Ir1 Si1 Zr1 (space group P-62m) | PBEsol | formation energy from the elements: -1.1 eV per atom
O8 Sr1 Zn7 (space group P3m1) | PBEsol | formation energy from the elements: -1.6 eV per atom
copper cadmium tin sulfide (space group Ama2) | MACE-MPA-0 (machine-learned potential) | formation energy from the elements: -0.3 eV per atom
TiNi2Al (space group P4/mmm) | RPA@r2SCAN | formation energy from the elements: -0.5 eV per atom
CuTi4Al5 (space group P4/mmm) | PET-MAD-S 1.6 (machine-learned potential) | formation energy from the elements: -0.4 eV per atom
Al4 As1 B1 Sb4 (space group Imm2) | PBEsol | formation energy from the elements: 0.1 eV per atom
Co1 Hf1 Ru1 Ti1 (space group P4mm) | PBEsol | formation energy from the elements: -0.6 eV per atom
Au4NiGa (space group Cmmm) | r2SCAN+rVV10 | formation energy from the elements: -0.1 eV per atom
Ag2 O6 Ti1 W1 (space group R3) | LDA (remark: doubtful: it includes the strain energy of another functional's geometry) | formation energy from the elements: -2.0 eV per atom
Cr1 F6 Hf1 (space group I4/mmm), ferromagnetic configuration | SCAN+rVV10 (remark: doubtful: it includes the strain energy of another functional's geometry) | formation energy from the elements: -3.6 eV per atom
Cu2CdSnTe4 (space group Pmm2) | AM05 (remark: doubtful: it includes the strain energy of another functional's geometry) | formation energy from the elements: -0.2 eV per atom
Ag2 K1 Rb1 Te2 (space group P-3m1) | PBEsol | formation energy from the elements: -0.6 eV per atom